1. DyMo4Tc2Se8 in P-1, (10-1) surface: the study of adsorption in HSE06+D4 (starting from r2SCAN's structures) ΔE$_{ads}$ of H (HSE06-D4) -0.48 eV
2. Mg2ZnO3 in P-3m1, (10-12) surface: the study of adsorption in HSE06+D4 (starting from r2SCAN's structures) (remark: at this coverage) ΔE$_{ads}$ of H (HSE06-D4) 1.384 eV
3. (001) Ni$_2$MgLa surface in Pmma: the study of adsorption in HSE06+D4 (starting from r2SCAN's structures) ΔE$_{ads}$ of H (HSE06-D4) -0.88 eV, ΔE$_{ads}$ of S (HSE06-D4) -2.98 eV, HSE06-D4 adsorption energy of H relative to that of S 2.10 eV
4. Y2Ta3Ge4 in P21/c, (100) surface: the study of adsorption in HSE06+D4 (starting from r2SCAN's structures) ΔE$_{ads}$ of H (HSE06-D4) -0.93 eV, OH adsorption energy (HSE06+D4) -1.79 eV, difference in adsorption energies (H minus OH) at the HSE06-D4 level 0.86 eV
5. (001) NiTiY surface in P4/nmm: the study of adsorption in HSE06+D4 (starting from r2SCAN's structures) ΔE$_{ads}$ of H (HSE06-D4) -1.02 eV
6. (001) SnGa$_2$Ta$_5$ surface in Fmmm: the study of adsorption in HSE06+D4 (starting from r2SCAN's structures) ΔE$_{ads}$ of H (HSE06-D4) -1.24 eV, OH adsorption energy (HSE06+D4) -2.09 eV, difference in adsorption energies (H minus OH) at the HSE06-D4 level 0.86 eV
7. (011) NbIBr$_3$ surface in Immm: the study of adsorption in HSE06+D4 (starting from r2SCAN+rVV10's structures) ΔE$_{ads}$ of H (HSE06-D4) 0.44 eV
8. (0001) Zr$_5$C$_4$ surface in R$\bar{3}$m: the study of adsorption in HSE06+D4 (starting from r2SCAN's structures) ΔE$_{ads}$ of H (HSE06-D4) -1.39 eV, ΔE$_{ads}$ of Cl (HSE06-D4) -3.20 eV, HSE06-D4 adsorption energy of H relative to that of Cl 1.82 eV
9. (11$\bar{2}$2) Ga$_3$Hf$_5$ surface in P6$_3$/mcm: the study of adsorption in HSE06+D4 (starting from r2SCAN's structures) ΔE$_{ads}$ of H (HSE06-D4) -1.50 eV
10. (010) wurtz-stannite CdCu$_2$SiS$_4$ surface: the study of adsorption in HSE06+D4 (starting from r2SCAN's structures) ΔE$_{ads}$ of H (HSE06-D4) 1.53 eV
11. Cu2PS4 in I-42m, (101) surface: the study of adsorption in HSE06+D4 (starting from r2SCAN's structures) ΔE$_{ads}$ of H (HSE06-D4) -0.77 eV, ΔE$_{ads}$ of S (HSE06-D4) 0.55 eV, HSE06-D4 adsorption energy of H relative to that of S -1.32 eV
12. (10$\bar{1}$) AuCa$_2$Si$_2$ surface in C2/m: the study of adsorption in HSE06+D4 (starting from r2SCAN's structures) ΔE$_{ads}$ of H (HSE06-D4) -0.57 eV, CO adsorption energy (HSE06+D4) -1.34 eV, difference in adsorption energies (H minus CO) at the HSE06-D4 level 0.78 eV